Computed values

orthorhombic ZnSiN₂ by HSE06 hybrid DFT -> HSE06 lattice thermal conductivity along the most conductive direction at 300 K 61.07 W/m-K
BaBe₂Si₂O₇ (Pmn2₁, No. 31) by HSE06 hybrid DFT -> HSE06 lattice thermal conductivity along the most conductive direction at 300 K 5.23 W/m-K
alpha-SrSiO₃ by HSE06 hybrid DFT -> HSE06 lattice thermal conductivity along the most conductive direction at 300 K 2.88 W/m-K
gittinsite (CaZrSi₂O₇) by HSE06 hybrid DFT -> HSE06 lattice thermal conductivity along the most conductive direction at 300 K 4.16 W/m-K
LaSiBO₅ stillwellite (P3₁21, No. 152) by HSE06 hybrid DFT -> HSE06 lattice thermal conductivity along the most conductive direction at 300 K 5.93 W/m-K
CaGeO₃ perovskite (Pnma, No. 62), temperature: 300 by HSE06 hybrid DFT -> HSE06 lattice thermal conductivity along the most conductive direction at 300 K 9.44 W/m-K, isotopically pure mean κ_L at 300 K (HSE06, BTE) 8.97 W/m-K, fractional four-phonon scattering rate Γ_4/Γ_tot of heat-carrying phonons at 300 K from the HSE06 Boltzmann transport equation (BTE) 6.4 %, mean free path above which phonons carry half of the heat at 300 K (Boltzmann transport, HSE06) 33.4 nm, lattice contribution to the a-axis thermal conductivity at 300 K (HSE06 + BTE) 8.41 W/m-K, lattice contribution to the thermal conductivity along b at 300 K (Boltzmann transport, HSE06 hybrid functional) 8.72 W/m-K
ordered Ga₀.₂Al₀.₈Sb (Imm2, No. 44) by HSE06 hybrid DFT -> HSE06 lattice thermal conductivity along the most conductive direction at 300 K 44.99 W/m-K
BiAl(BO₃)₂ (C2, No. 5) by HSE06 hybrid DFT -> HSE06 lattice thermal conductivity along the most conductive direction at 300 K 3.93 W/m-K
Sc₂O₃ (R3̄c, No. 167) by HSE06 hybrid DFT -> HSE06 lattice thermal conductivity along the most conductive direction at 300 K 15.65 W/m-K